formula	symmetry	functional	result
ordered Mg0.5Zn0.5TiO3	R3, No. 146	HSE	theoretical smallest direct band-gap energy Eg,dir 5.11 eV; density 4.56 g/cm3; E_hull (compound itself excluded from the hull) 12 meV atom⁻¹
NBrCl4	R3m, No. 160	HSE	theoretical smallest direct band-gap energy Eg,dir 3.02 eV
AgAsTeO6	P312, No. 149	r²SCAN	theoretical smallest direct band-gap energy Eg,dir 1.44 eV
CsLa2CuSe6	C2/c	HSE	theoretical smallest direct band-gap energy Eg,dir 1.52 eV